Computed values

| formula | case | theory | remark | lower bound of log10 of the TiC(100)-to-Si3N4 uptake-rate ratio at 550 °C | upper estimate of the log10 relative uptake rate, TiC (100) versus Si3N4, at 550 °C |
|---|---|---|---|---|---|
| bare TiC(100) versus amorphous Si3N4 with 4.3 NH2 and 4.3 NH per nm² | initial uptake of MoF6 with no inhibitor, precursor at 10 Pa | transition-state theory on optB88-vdW//r2SCAN+rVV10 (no better than guessing on published processes) | r2SCAN+rVV10 missed its lab check on sticking probabilities; first steps on ideal surfaces, not a film's selectivity; one patch of a glass that a learned potential made; the limits are for a further step that takes 1 s or no time; the slab has a lower form; this approach missed its lab check on selectivity; uptake on TiC(100) may be too high | 1.4 | 2.4 |